Relaxed structures from a DFT study of interstitial H in amorphous InGaZnO4

They can include metastable forms and reference structures, such as a clean host or a free molecule. Learned potentials proposed many of the starting structures, and made any amorphous part.

A periodic cell (Ga24HIn24O96Zn24, charge -1), relaxed in r2SCAN:
169
Lattice="12.9229 0 0 0 12.9229 0 0 0 12.9229" pbc="T T T"
O 1.891 6.752 0.044
O 5.786 0.822 0.066
O 8.526 8.344 0.07
Ga 12.732 10.737 0.125
Ga 7.032 4.988 0.156
O 1.613 3.896 0.633
O 8.801 5.532 0.671
O 11.283 9.804 0.676
O 10.803 0.193 0.826
In 3.805 0.8 0.802
Ga 9.697 7.119 0.931
O 6.368 10.415 0.898
Ga 3.443 4.048 1.079
In 6.801 8.39 1.268
O 8.02 12.9 1.342
O 4.747 7.89 1.425
O 3.323 10.82 1.432
O 0.366 11.715 1.514
Ga 0.028 0.608 1.65
O 6.974 3.731 1.616
O 12.074 2.307 1.652
Zn 6.601 1.209 1.791
O 1.914 0.862 1.936
In 9.205 3.869 1.907
Ga 1.878 6.742 1.91
In 12.872 4.261 1.956
Ga 5.089 11.036 2.017
O 3.944 2.657 2.142
Ga 9.589 12.85 2.227
O 3.17 5.472 2.324
O 4.956 12.804 2.422
O 10.428 7.637 2.506
Zn 2.082 11.813 2.516
Zn 10.877 9.569 2.558
O 2.254 8.342 2.748
O 10.984 4.421 2.922
O 0.414 6.145 2.857
O 7.282 7.334 2.928
Ga 4.07 8.43 3.016
O 10.141 11.364 3.149
O 9.493 1.499 3.276
O 12.416 0.542 3.476
Ga 6.727 3.688 3.516
O 4.984 9.948 3.485
In 2.358 2.255 3.573
O 6.489 1.83 3.665
Zn 11.101 6.296 3.709
In 11.386 2.313 3.817
O 8.457 4.277 3.847
O 0.502 3.259 4.014
O 12.235 9.726 4.037
Zn 3.766 4.894 4.058
Zn 1.278 9.318 4.115
O 5.671 4.975 4.185
Zn 5.036 0.578 4.277
Ga 6.293 6.715 4.294
O 1.626 11.22 4.253
O 4.558 7.45 4.488
In 12.445 11.809 4.596
Zn 8.123 1.332 4.736
H 3.323 3.423 4.672
O 7.96 9.811 4.743
O 3.191 0.847 4.767
Zn 0.965 6.298 4.806
Zn 9.189 11.265 4.82
Zn 6.036 10.216 5.065
O 12.14 5.716 5.387
O 10.239 7.594 5.356
Zn 9.214 3.997 5.59
O 2.676 5.607 5.569
O 1.442 8.031 5.586
Ga 8.546 8.322 5.618
Zn 11.564 8.938 5.623
O 5.107 12.016 5.551
O 10.948 2.907 5.799
Zn 12.71 3.905 5.805
O 8.127 12.617 5.824
O 7.127 7.156 5.884
In 2.765 12.139 5.943
O 7.778 2.772 5.973
Zn 3.346 7.492 5.978
O 10.817 11.726 6.008
O 0.622 12.75 6.369
Zn 10.903 6.28 6.767
O 2.583 10.278 6.8
Zn 6.452 12.083 6.905
Ga 3.134 4.556 7.009
O 5.919 9.887 6.997
O 4.873 4.026 7.281
Zn 1.209 9.063 7.259
O 12.266 9.603 7.268
O 2.513 2.881 7.366
O 9.697 4.852 7.357
O 8.685 8.762 7.436
In 9.358 12.459 7.567
Ga 7.63 2.277 7.683
Zn 4.16 9.927 7.745
In 12.315 11.698 7.729
O 2.996 0.32 7.85
In 1.097 1.464 7.794
O 12.85 3.558 7.786
O 4.118 7.814 7.76
In 6.615 8.11 7.837
O 6.224 1.082 7.858
In 10.892 2.812 8.076
O 9.256 1.514 8.173
In 4.324 2.043 8.16
O 2.281 5.576 8.325
O 11.316 7.203 8.36
O 12.047 0.919 8.486
In 10.395 9.13 8.576
O 7.557 11.823 8.615
Zn 5.895 4.725 8.74
O 7.041 6.298 8.849
O 10.504 11.258 8.802
O 7.605 3.636 8.935
Ga 8.654 5.193 8.856
Ga 2.948 7.146 9.013
Zn 0.817 4.604 9.138
O 1.385 8.22 9.129
O 0.814 11.657 9.412
O 3.939 10.726 9.482
Ga 12.616 7.453 9.605
Ga 6.429 0.027 9.668
O 4.735 3.609 9.938
O 6.33 8.79 9.939
In 2.916 12.536 9.886
O 4.727 0.822 9.974
O 1.482 1.365 10.026
O 10.383 3.699 9.983
Zn 8.037 10.622 10.137
O 9.046 8.954 10.233
O 11.898 8.997 10.323
Zn 0.66 9.998 10.332
In 12.542 0.314 10.468
O 12.81 5.866 10.476
O 9.063 5.957 10.472
O 3.762 6.528 10.531
Ga 5.174 10.046 10.64
O 7.392 1.2 10.686
In 8.816 2.639 10.925
O 1.853 4.289 10.891
Ga 3.694 4.691 10.937
In 7.656 7.434 10.934
O 6.34 11.463 10.966
O 10.495 1.062 11.23
In 5.625 2.246 11.455
In 10.753 5.269 11.485
O 11.87 11.58 11.607
O 7.11 3.753 11.737
In 1.647 2.398 11.881
In 10.304 9.171 11.895
O 4.084 9.287 11.917
O 8.946 11.161 11.885
O 2.99 12.339 12.034
Ga 10.238 12.355 12.107
Ga 0.89 5.411 12.153
O 1.231 9.934 12.186
O 0.007 1.28 12.408
O 3.623 2.44 12.353
O 10.867 7.154 12.414
O 6.396 6.694 12.487
In 4.142 7.192 12.518
Ga 2.911 10.573 12.592
O 4.314 5.002 12.667
O 12.252 4.671 12.809
Zn 7.149 11.94 12.786
Ga 11.187 1.933 12.912
O 9.799 3.113 12.885

A periodic cell (Ga24HIn24O96Zn24, charge -1), relaxed in HSE06:
169
Lattice="12.9229 0 0 0 12.9229 0 0 0 12.9229" pbc="T T T"
Ga 11.185 1.914 0.005
O 9.762 3.039 0.024
O 1.873 6.752 0.048
O 5.761 0.87 0.071
O 8.525 8.337 0.072
Ga 12.746 10.736 0.118
Ga 7.048 4.997 0.153
O 1.587 3.916 0.622
O 8.817 5.531 0.658
O 11.302 9.795 0.655
O 10.821 0.171 0.833
In 3.8 0.828 0.807
Ga 9.709 7.116 0.914
O 6.374 10.396 0.924
Ga 3.417 4.061 1.075
In 6.804 8.375 1.267
O 8.033 12.9 1.312
O 4.751 7.888 1.409
O 3.321 10.799 1.43
O 0.382 11.719 1.496
O 6.977 3.771 1.616
Ga 0.032 0.595 1.679
O 12.088 2.288 1.657
Zn 6.606 1.18 1.784
In 9.202 3.888 1.904
In 12.857 4.247 1.946
Ga 1.865 6.736 1.909
O 1.914 0.857 1.952
Ga 5.077 11.019 2.02
O 3.903 2.668 2.137
Ga 9.59 12.836 2.217
O 3.156 5.473 2.327
O 4.947 12.79 2.405
O 10.446 7.627 2.485
Zn 10.882 9.572 2.544
Zn 2.089 11.807 2.513
O 2.256 8.327 2.75
O 10.985 4.402 2.911
O 0.409 6.123 2.855
O 7.268 7.331 2.924
Ga 4.073 8.411 3.004
O 10.073 11.324 3.113
O 9.503 1.454 3.293
O 12.382 0.514 3.483
Ga 6.733 3.681 3.505
O 4.974 9.932 3.485
O 6.487 1.826 3.649
In 2.353 2.254 3.585
Zn 11.135 6.289 3.684
In 11.376 2.296 3.812
O 8.468 4.235 3.842
O 0.489 3.232 4.007
O 12.24 9.757 4.036
Zn 3.781 4.905 4.056
Zn 1.277 9.322 4.106
O 5.688 4.966 4.191
Zn 5.025 0.568 4.261
Ga 6.298 6.708 4.297
O 1.637 11.228 4.261
O 4.556 7.425 4.471
In 12.485 11.819 4.638
Zn 8.12 1.333 4.735
H 3.304 3.421 4.677
O 3.184 0.845 4.769
Zn 0.968 6.299 4.816
O 7.954 9.813 4.772
Zn 9.185 11.269 4.809
Zn 6.027 10.213 5.071
O 12.139 5.718 5.385
O 10.243 7.627 5.363
Zn 9.212 3.971 5.602
O 2.676 5.591 5.577
O 1.457 8.035 5.578
Ga 8.545 8.326 5.63
Zn 11.548 8.991 5.622
O 5.11 12.017 5.551
O 10.943 2.889 5.791
Zn 12.678 3.897 5.798
O 8.135 12.614 5.83
O 7.124 7.167 5.882
O 7.768 2.761 5.979
Zn 3.354 7.476 5.971
O 10.83 11.723 6.003
In 2.776 12.147 5.954
O 0.626 12.748 6.395
Zn 10.893 6.298 6.758
O 2.591 10.3 6.81
Zn 6.454 12.103 6.906
Ga 3.122 4.537 7.013
O 5.914 9.879 7.007
Zn 1.216 9.076 7.243
O 4.853 3.999 7.291
O 12.275 9.626 7.271
O 2.498 2.874 7.405
O 9.698 4.861 7.361
O 8.689 8.747 7.45
In 9.357 12.462 7.556
Ga 7.632 2.273 7.69
In 12.31 11.703 7.747
In 1.104 1.448 7.818
O 12.829 3.552 7.791
O 4.097 7.815 7.761
In 6.628 8.121 7.841
Zn 4.156 9.92 7.761
O 3.003 0.323 7.862
O 6.221 1.088 7.867
O 9.269 1.513 8.143
In 10.89 2.807 8.099
In 4.322 2.039 8.169
O 2.284 5.569 8.326
O 11.33 7.227 8.346
O 12.058 0.921 8.506
In 10.394 9.13 8.58
O 7.563 11.844 8.624
Zn 5.886 4.714 8.737
Ga 8.625 5.206 8.832
O 7.023 6.304 8.833
O 10.49 11.252 8.777
O 7.599 3.648 8.914
Ga 2.938 7.142 9.01
Zn 0.814 4.604 9.129
O 1.385 8.22 9.115
O 0.813 11.671 9.413
O 3.969 10.749 9.492
Ga 12.624 7.472 9.591
Ga 6.441 0.04 9.684
O 6.343 8.791 9.945
In 2.933 12.544 9.897
O 4.736 0.833 9.977
O 1.496 1.358 10.034
O 4.726 3.622 9.956
O 10.381 3.68 10.015
Zn 8.058 10.635 10.131
O 9.054 8.956 10.237
O 11.896 9.004 10.318
Zn 0.648 10.015 10.335
O 9.065 5.969 10.439
In 12.555 0.327 10.478
O 12.806 5.882 10.462
O 3.737 6.535 10.537
Ga 5.194 10.053 10.643
O 7.389 1.239 10.675
O 1.835 4.296 10.894
Ga 3.675 4.7 10.943
In 7.665 7.437 10.932
In 8.821 2.646 10.983
O 6.364 11.466 10.977
O 10.495 1.055 11.244
In 10.784 5.31 11.417
In 5.621 2.263 11.456
O 11.896 11.593 11.604
O 7.112 3.761 11.74
In 1.643 2.41 11.871
In 10.305 9.171 11.893
O 4.099 9.294 11.914
O 8.981 11.149 11.883
O 3.007 12.34 12.035
Ga 10.264 12.349 12.111
Ga 0.877 5.409 12.162
O 1.245 9.945 12.178
O 0.003 1.313 12.384
O 3.602 2.456 12.354
O 10.856 7.162 12.385
O 6.404 6.691 12.473
In 4.138 7.197 12.511
Ga 2.923 10.577 12.588
O 4.282 5.021 12.668
O 12.224 4.688 12.797
Zn 7.189 11.881 12.8
